Calculated properties

Crystal, Symmetry, Case, Theory, Result
ordered GaAl0.5In0.5O3, R3, -, PBE, a-axis lattice constant 5.143 Å; unit-cell edge length c 13.65 Å
ordered GaAs0.25P0.25Sb0.5, Pm, "S-on-P substitution (S_P), 1 in every 4 substituted", r2SCAN, a-axis lattice constant 6.764 Å; b-axis length 4.187 Å; unit-cell edge length c 7.108 Å; mean distance between the dopant and its 4 nearest neighbours 2.496 Å; volume change per atom 0.862 %